First-principles data

## hexagonal GaN, F–Be defect pair (F_N–Be_Ga), spin state with total moment 1 μB for defect charge 0 and 0 μB for defect charge -1
HSE06 + one-dimensional multiphonon theory results
remark: one charge is never the lowest (negative U); such values missed their lab check badly, and real capture can be far faster
direct non-radiative multiphonon capture cross-section for electrons at 300 K, defect initially in charge state 0: 1.7e-14 cm²
direct non-radiative multiphonon capture cross-section for electrons at 150 K, defect initially in charge state 0: 7.4e-15 cm²
direct non-radiative multiphonon capture cross-section for electrons at 450 K, defect initially in charge state 0: 2.3e-14 cm²
electron capture coefficient Cn at 300 K by direct multiphonon capture, initial charge state 0: 4.4e-07 cm³/s
activation energy of the electron capture cross-section near 300 K, charge state 0: 0.02 eV

## 4H-SiC [P63mc], Cl on C's site next to interstitial H, on the hexagonal site of C, net spin 1 μB at charge +1 and 0 μB at charge 0, in a metastable form at charge +1
HISS + one-dimensional multiphonon theory with HSE06 coupling results
remark: near or past the s-wave limit, so it only shows fast capture; depends on where the coupling is taken; such values missed their lab check badly, and real capture can be far faster
direct non-radiative multiphonon capture cross-section for electrons at 300 K, defect initially in charge state +1: 1.4e-13 cm²